Computed values

crystal	symmetry	system	theory	remark	result
V4CrMn3	P4/mmm	(110) surface, 4.0 Å film	DFT (r2SCAN)	-	calculated band gap 0.00 eV
ordered Sn₀.₈Ge₀.₂SSe	-	V_S× (site 2 of 5) in a sheet, 30-atom cell	hybrid DFT (HSE06)	doubtful	electron affinity (EA) 5.01 eV
η2-AlCu	-	Ga_Cu (site 2 of 3), 10% Ga	OFR2	-	N(E) within ~0.4 eV of E_F 0.233 states/eV per atom
Cu₂CdSiSe₃Te	Cm	(010) facet, 4.1 Å film	hybrid DFT (HSE06)	-	ionisation energy 5.96 eV
Ag5F6	C2/m	neutral Ag vacancy (site 2 of 3), 33-atom cell	DFT (PBEsol)	-	average outward relaxation of the first-neighbor shell around the defect -0.006 Å; max. displacement of host atoms 0.326 Å
LiCaGaF₆	P312	(112̄0) facet, 5.1 Å film	r2SCAN+D3(BJ)-ATM+SOC	-	ionisation energy 8.66 eV
Al3BN2P2	P3m1	-	DFT (PBEsol)	-	Debye characteristic temperature from elastic data 709.9 K
La₃HfBi₅	P6₃/mcm	Pb_Bi (7-fold site), 10% Pb	HISS	-	N(E) within ~0.4 eV of E_F 0.279 states/eV per atom
Pd₃S	Cmcm	(100) facet, 11.0 Å film	v2-sregTM	-	N(E) within ~0.2 eV of E_F 0.572 states/eV per atom
double perovskite La₂ZnIrO₆	-	(010) facet, 8.6 Å film	HSE12s	doubtful: this k-mesh is coarse for a metal	electron affinity (EA) 3.65 eV
Ta2WAu	Ama2	-	optB86b-vdW	doubtful: it includes the strain energy of another functional's geometry	E_mix (ref. W₃Au and Ta₃Au, both Pm3̄n) -6.221 meV/atom
Ag2BrCl3	Pm	-	rVV10	-	cell volume per atom 25.3 Å³/atom
ordered Sr₀.₅Ca₀.₅CrO₄	I4̄m2	V_O× (site 1 of 2), 36-atom cell, from the pure elements	hybrid DFT (HSE06)	-	E_f 2.43 eV
ScBiO₄	Cmmm	Hf_Sc, 1 in 4	PET-OMat-S+D3(BJ) (machine-learned potential)	-	substitutional energy -1.70 eV
stannite-type Cu₂CdSiTe₄	-	Br_Te, 1 in 16	r2SCAN+D4	-	net μ_spin per cell 1 Bohr magnetons; max. atomic spin moment m_s 0.301 Bohr magnetons
cubic Laves phase uranium dialuminide	-	-	HISS	doubtful: the cells may be in different spin or electronic states, so their differences needn't come from the stated change	N(E) within ~0.4 eV of E_F 0.332 states/eV per atom; spin polarization near the Fermi level -14.49 %; max. atomic spin moment m_s 2.527 Bohr magnetons
Ru4Co4Au	I4/mmm	-	hybrid DFT (HSE06)	-	cell volume per atom 12.3 Å³/atom
YCuOS	P4/nmm	-	DD-RSH-CAM	-	calculated band gap 3.36 eV
SrAuZn₂Sn	I4mm	(100) facet, 8.9 Å film	r2SCAN+SOC	doubtful	N(E) within ~0.2 eV of E_F 0.333 states/eV per atom
Mo₂RuAl₅	P4/mmm	Pd_Ru, 1 in 4	PET-OMat-S (machine-learned potential)	-	substitutional energy -0.89 eV
Sr2Cu3Ga4Ge	P-4m2	Sn substituting for Ge, 1 in 4	DFT (LDA)	doubtful: it includes the strain energy of another functional's geometry	substitutional energy 0.05 eV
Zr₃IrN	Cmcm	V_Ir×, 30-atom cell, from the pure elements	DFT (r2SCAN)	-	E_f 3.15 eV
ScPtZn	Cmcm	-	DFT (r2SCAN)	-	N(E) within ~0.4 eV of E_F 0.458 states/eV per atom
SnSi₅C₆	Cm	In_Si (site 2 of 5), 1 in 15	DFT (r2SCAN)	-	a 11.85 Å; unit cell dimension b 3.163 Å; c lattice constant 7.632 Å; mean dopant–neighbour distance over the 4 closest atoms 2.181 Å; relative change in mean atomic volume 2.551 %
ZrTiGe	I4/mmm	-	rev-vdW-DF2	-	N(E) within ~0.4 eV of E_F 0.964 states/eV per atom
NbCrPt₆	P4/mmm	vanadium on the chromium site, 1 in 4	hybrid DFT (HSE06)	doubtful: it includes the strain energy of another functional's geometry	substitutional energy -0.96 eV
cadmium silicon diarsenide (CdSiAs₂)	P4̄m2	Al_Si, 1 in 8	DFT (r2SCAN)	-	substitutional energy -1.04 eV
Ga6Al2NP7	R3m	Se substituting for P (site 3 of 7), 1 in 21	DFT (r2SCAN)	-	calculated largest energy gap near the Fermi level 0.486 eV; calculated ε(lowest unoccupied) − ε(highest occupied) 0.000 eV
Ta₃Nb₄CN₆	I4mm	Sb_Nb (site 3 of 4), 25% Sb	hybrid DFT (HSE06)	-	N(E) within ~0.4 eV of E_F 0.353 states/eV per atom
ordered In₀.₅Ga₀.₅Se	Pmma	-	r2SCAN+D3(BJ)	-	formation enthalpy -0.65 eV atom⁻¹
Sn2Se3	R-3m	sheet, 1 layer	r2SCAN+D3(BJ)	-	⟨d_NN⟩ 2.773 Å; z_max − z_min of the atomic positions 6.583 Å; a 3.982 Å
Ru₃Ir₂Ni	P3m1	(112̄0) facet, 5.4 Å film	SevenNet-l3i5 (machine-learned potential)	-	γ_surf 2.61 J/m^2